First-principles data

crystal & case & method & remark & result \\
\hline
H-covered Si(001)-2×1, strained by +3.0% in its plane & neutral As atom on Si's site, 2.51 nm² cell & HSE06-D3(BJ)//r2SCAN+rVV10 & r2SCAN+rVV10 missed its lab check; its electronic state is in doubt & segregation energy from the ninth to the sixth atomic layer, negative if favourable -0.02 eV; segregation energy from the ninth atomic layer to the top atomic layer, with that site's H gone to the gas as ½ H2 (negative if favourable) -0.58 eV \\
H-covered Ge(001)-2×1 & neutral Si atom on Ge's site, 1.28 nm² cell & RPBE//r2SCAN+rVV10 & r2SCAN+rVV10 missed its lab check & segregation energy from the ninth to the sixth atomic layer, negative if favourable 0.00 eV \\
clean Si(001)-2×1, calculated in a cell of four dimers & neutral C atom on Si's site, in-plane supercell area of 1.18 nm² & RPBE//r2SCAN+rVV10 & r2SCAN+rVV10 missed its lab check & segregation energy from the ninth atomic layer to the sixth atomic layer (negative if favourable) -0.05 eV \\
(001)-oriented silicon with a chemisorbed hydrogen adlayer (2×1 reconstruction) & neutral Sn atom on Si's site, in-plane supercell area of 2.36 nm² & HSE06-D3(BJ)//r2SCAN+rVV10 & r2SCAN+rVV10 missed its lab check & segregation energy from the ninth atomic layer to the sixth atomic layer (negative if favourable) 0.00 eV \\